Computed values

formula  method  remark  ΔH<sub>TS</sub> (298 K, singlet, step 1 of 2, vs. separated reactants) [kJ/mol]
addition MoO<sub>2</sub>F<sub>2</sub>(g) + HCHO(g) → Mo(HCOO)(OH)F<sub>2</sub>(g)  ωB97M-V//ωB97X-D3(BJ)  not checked against measurements  42.0